Q: What does DFT-PBE give for Sb3As [#166] (-1.5% (0001) biaxial strain)?
A: The strain along the (0001) plane normal is 1.904 %.